[HSE06 hybrid DFT] Ga vacancy with added 3 H near the interface of SiO2 on the polar faces of GaN, 3.3 Å deep in GaN, interface 1, Ga-face (0001) GaN/SiO2 (remark: one site in one model; the defect moves or rebonds away from this site; not checked against measurements): binding energy (positive if bound) relative to 3 separate atoms of interstitial H 4.8 Å into the GaN (Fermi level at the VBM of GaN) = 3.10 eV